Simulation summary

At the r²SCAN level, Ir3CuAl4 (P4/mmm) shows a lowest Γ-point phonon frequency excluding acoustic modes (imaginary reported as negative) of 76.63 1/cm.

At the r²SCAN level, Cs2HgClBr3 (No. 71) (-0.5% biaxial strain in the (100) plane) shows a lowest Γ-point phonon frequency excluding acoustic modes (imaginary reported as negative) of 31.66 1/cm, a mean high-frequency relative permittivity of 3.375 and an orientationally averaged refractive index in the long-wavelength limit of 1.837.

According to PBEsol, TaRu2Cu (No. 119) has a lowest Γ-point phonon frequency excluding acoustic modes (imaginary reported as negative) of 108.2 1/cm.

According to PBEsol, CaBiAsO6 (No. 149) (+1% biaxial strain in the (11-20) plane, other dimensions held) has a lowest Γ-point phonon frequency excluding acoustic modes (imaginary reported as negative) of 105.7 1/cm, a mean high-frequency relative permittivity of 4.396 and an orientationally averaged refractive index in the long-wavelength limit of 2.097.

At the r2SCAN+D3(BJ) level, Sb6S3Se2Te4 (No. 8) (at 3 GPa) shows a lowest Γ-point phonon frequency excluding acoustic modes (imaginary reported as negative) of 25.95 1/cm.

According to SevenNet-0+D3(BJ) (machine-learned potential), Rb2CaMgF6 (Fm-3m) (at 4.5 GPa) has a lowest Γ-point phonon frequency excluding acoustic modes (imaginary reported as negative) of 67.98 1/cm.

According to PBEsol, La2Co4Sb3As (No. 38) has a lowest Γ-point phonon frequency excluding acoustic modes (imaginary reported as negative) of 65.24 1/cm.

At the rVV10 level, YIn2SbTe6 (No. 6) shows a lowest Γ-point phonon frequency excluding acoustic modes (imaginary reported as negative) of 24.00 1/cm.